DFT results

Formula & Space group & Functional & Result & measured \\
\hline
PtAl$_3$ & Pm-3n & GGA-PBE & crystal density 7.41 g/cc; cohesion energy 4.47 eV atom⁻¹; DOS(E$_F$) 0.32 per eV per atom & - \\
Nb9Rh & P4/m & GGA-PBE & crystal density 8.83 g/cc; energy above the lowest-energy combination of other phases -10 meV atom⁻¹; cohesion energy 6.99 eV atom⁻¹; DOS(E$_F$) 1.01 per eV per atom & - \\
Ru$_2$VSi & Fm-3m & r²SCAN & crystal density 9.10 g/cc; cohesion energy 6.13 eV atom⁻¹; DOS(E$_F$) 0.51 per eV per atom & - \\
LaNiIr4 & Ima2 & r²SCAN & crystal density 15.69 g/cc; cohesion energy 6.59 eV atom⁻¹; DOS(E$_F$) 0.898 per eV per atom & - \\
Pt$_5$InAs & P4/mmm & r²SCAN & crystal density 16.84 g/cc; energy above the lowest-energy combination of other phases -9 meV atom⁻¹; cohesion energy 5.21 eV atom⁻¹; DOS(E$_F$) 0.14 per eV per atom & - \\
LaIr$_3$Zn$_4$ & P4/mmm & GGA-PBE & crystal density 10.92 g/cc; energy above the lowest-energy combination of other phases 114 meV atom⁻¹; cohesion energy 4.11 eV atom⁻¹; DOS(E$_F$) 0.35 per eV per atom & - \\
K2NaMoF6 & Fm-3m & GGA-PBE & crystal density 3.20 g/cc; energy above the lowest-energy combination of other phases 6 meV atom⁻¹; cohesion energy 4.24 eV atom⁻¹ & density 3.2 g/cm³ (elpasolite, powder) \\
MnCrS2 & R-3m & r²SCAN & crystal density 4.25 g/cc; energy above the lowest-energy combination of other phases 77 meV atom⁻¹; cohesion energy 4.10 eV atom⁻¹; DOS(E$_F$) 0.36 per eV per atom & - \\
Ba$_2$Pd$_3$Zn$_{14}$ & R-3m & r²SCAN & crystal density 7.53 g/cc; energy above the lowest-energy combination of other phases 54 meV atom⁻¹; cohesion energy 2.25 eV atom⁻¹; DOS(E$_F$) 0.34 per eV per atom & - \\
KCoO2 & R-3c & r2SCAN+U & crystal density 3.03 g/cc; energy above the lowest-energy combination of other phases 180 meV atom⁻¹ & KCoO2 (tetragonal, P4/nmm): density 3.65 g/cm³ (powder, directly measured, not X-ray density) \\
Ti$_3$SbH & P6$_3$/mmc & r²SCAN & crystal density 6.17 g/cc; cohesion energy 4.24 eV atom⁻¹; DOS(E$_F$) 0.56 per eV per atom & - \\
Na$_4$SiO$_4$ & P-42$_1$c & GGA-PBE & crystal density 2.56 g/cc; cohesion energy 4.40 eV atom⁻¹ & Na4SiO4 (hexagonal): density 2.5 g/cm³ \\
BaGe2 & Cmmm & r²SCAN & crystal density 5.49 g/cc; cohesion energy 3.81 eV atom⁻¹; DOS(E$_F$) 0.45 per eV per atom & BaGe2 (orthorhombic BaSi2 type, Pnma): density 5.14 g/cm³ \\
Al$_3$O$_3$N & Pm-3m & r2SCAN+rVV10 & crystal density 4.06 g/cc; cohesion energy 6.15 eV atom⁻¹ & Al3O3N (cubic, Fd-3m): density 3.78 g/cm³ (calculated from lattice parameter) \\
ThWO$_2$N$_2$ & I4$_1$ & r2SCAN+rVV10 & crystal density 9.69 g/cc; energy above the lowest-energy combination of other phases 194 meV atom⁻¹; cohesion energy 7.20 eV atom⁻¹ & - \\
ThSe$_3$ & P2$_1$/m & r2SCAN+rVV10 & crystal density 6.70 g/cc; energy above the lowest-energy combination of other phases 6 meV atom⁻¹; cohesion energy 5.18 eV atom⁻¹ & density 6.69 g/cm³ (ZrSe3 type, directly measured, not X-ray) \\
NbSiSe4Br4 & P-1 & DFT-LDA & crystal density 4.54 g/cc & - \\
Ca$_3$Tm & P6$_3$/mmc & GGA-PBE & crystal density 3.13 g/cc; energy above the lowest-energy combination of other phases 145 meV atom⁻¹; DOS(E$_F$) 1.88 per eV per atom & - \\
LiIn$_2$AsSe$_2$ & I-4m2 & r2SCAN+rVV10 & crystal density 4.89 g/cc; energy above the lowest-energy combination of other phases 8 meV atom⁻¹; cohesion energy 3.36 eV atom⁻¹ & - \\
KZnP & P-6m2 & r2SCAN+rVV10 & crystal density 3.14 g/cc; energy above the lowest-energy combination of other phases 8 meV atom⁻¹; cohesion energy 2.62 eV atom⁻¹ & - \\
Pd$_4$Zn$_3$Al & P4/mmm & r²SCAN & crystal density 9.61 g/cc; energy above the lowest-energy combination of other phases 7 meV atom⁻¹; cohesion energy 3.72 eV atom⁻¹; DOS(E$_F$) 0.29 per eV per atom & - \\
BiAuBr$_6$ & C2/c & r2SCAN+rVV10 & crystal density 5.93 g/cc; cohesion energy 2.41 eV atom⁻¹ & - \\
In$_2$AlClF$_4$ & P2 & r2SCAN+rVV10 & crystal density 4.48 g/cc; cohesion energy 4.37 eV atom⁻¹ & - \\
ordered Rb$_{0.2}$K$_{0.8}$I$_{0.8}$Br$_{0.2}$ & I4/m & r2SCAN+rVV10 & crystal density 3.24 g/cc; energy above the lowest-energy combination of other phases 8 meV atom⁻¹; cohesion energy 2.93 eV atom⁻¹ & - \\